Simulation summary

near-interface H interstitial in nitrided SiO2/4H-SiC on the polar faces (4.9 Å into the 4H-SiC from interface 1, the Si face, (0001), of 4H-SiC against nitrided SiO2, bonded to 1 C + 1 Si at charge +1, bonded to 4 Si at charge -1) was studied in TASK (remark: one site in one model; shallow levels aren't counted; its depth differs with its charge), where its equilibrium charge state for EF = E_VBM of 4H-SiC equals 1 e and its thermodynamically stable charge state with the Fermi level at the 4H-SiC CBM equals -1 e.